RuRh2Ni3Al6 in Pmm2
functional: DFT (PBEsol)
density of states within about 0.4 eV of the Fermi level: 0.417 states/eV per atom